Computed values

VASP (rev-vdW-DF2) run on STF-framework SiO₂ at a temperature of 320 K and a pressure of 2 bar, 5% Cl₂ in N₂, evacuated to 0.02 bar finished: swing capacity = 0.570 mmol/g